DFT results

| Formula | Space group | Theory | Remark | Result |
|---|---|---|---|---|
| vanadium tetrachloride | P21/c | r2SCAN+rVV10//rev-vdW-DF2 | not checked against measurements; open d shells are described poorly without a U | enthalpy of formation at 298 K from solid V and Cl2 gas at 1 bar (harmonic approximation) -1.440 eV atom⁻¹ |
| γ-vanadium dihydride | Fm-3m | r2SCAN+rVV10//rev-vdW-DF2 | not checked against measurements | enthalpy of formation at 298 K from solid V and H2 gas at 1 bar (harmonic approximation) -0.212 eV atom⁻¹ |
| Ir3Si | I4/mcm | rev-vdW-DF2 | - | formation enthalpy at 298 K including harmonic vibrational contributions -0.351 eV atom⁻¹ |
| NbI3 | P63/mcm | optB88-vdW//rev-vdW-DF2 | not checked against measurements; has imaginary modes; open d shells are described poorly without a U | enthalpy of formation at 298 K from solid Nb and I2 gas at 1 bar (harmonic approximation) -0.796 eV atom⁻¹ |
| Pd6P | P21/c | r2SCAN+rVV10//rev-vdW-DF2 | not checked against measurements; counts from a falsely ferromagnetic state of an element | enthalpy of formation at 298 K from solid Pd and black phosphorus (harmonic approximation) -0.325 eV atom⁻¹ |
| vanadium pentachloride | P-1 | rev-vdW-DF2 | not checked against measurements; has imaginary modes | enthalpy of formation at 298 K from solid V and Cl2 gas at 1 bar (harmonic approximation) -1.154 eV atom⁻¹ |
| rhombohedral nickel carbide | - | optB88-vdW//rev-vdW-DF2 | not checked against measurements | formation enthalpy at 298 K including harmonic vibrational contributions 0.044 eV atom⁻¹ |
| MnP-type WP | Pnma | r2SCAN+rVV10//rev-vdW-DF2 | not checked against measurements | enthalpy of formation at 298 K from solid W and black phosphorus (harmonic approximation) -0.404 eV atom⁻¹ |
| hafnium tribromide | P63/mcm | optB88-vdW//rev-vdW-DF2 | not checked against measurements; has imaginary modes; open d shells are described poorly without a U | enthalpy of formation at 298 K from solid Hf and Br2 gas at 1 bar (harmonic approximation) -1.609 eV atom⁻¹ |
| ruthenium tetroxide | P-43n | r2SCAN+rVV10//rev-vdW-DF2 | not checked against measurements | enthalpy of formation at 298 K from solid Ru and O2 gas at 1 bar (harmonic approximation) -0.657 eV atom⁻¹ |
| Ta2P | Pnnm | optB88-vdW//rev-vdW-DF2 | not checked against measurements | enthalpy of formation at 298 K from solid Ta and black phosphorus (harmonic approximation) -0.698 eV atom⁻¹ |
| copper hydride | P63mc | optB88-vdW//rev-vdW-DF2 | not checked against measurements | enthalpy of formation at 298 K from solid Cu and H2 gas at 1 bar (harmonic approximation) 0.155 eV atom⁻¹ |
| nickel bromide | R-3m | rev-vdW-DF2 | not checked against measurements; open d shells are described poorly without a U | enthalpy of formation at 298 K from solid Ni and Br2 gas at 1 bar (harmonic approximation) -0.579 eV atom⁻¹ |
| RhZn13 | C2/m | rev-vdW-DF2 | not checked against measurements | formation enthalpy at 298 K including harmonic vibrational contributions -0.121 eV atom⁻¹ |
| molybdenum pentafluoride | C2/m | r2SCAN+rVV10//rev-vdW-DF2 | not checked against measurements; has imaginary modes; open d shells are described poorly without a U | enthalpy of formation at 298 K from solid Mo and F2 gas at 1 bar (harmonic approximation) -2.684 eV atom⁻¹ |
| WAl5 | P6322 | optB88-vdW//rev-vdW-DF2 | - | formation enthalpy at 298 K including harmonic vibrational contributions -0.156 eV atom⁻¹ |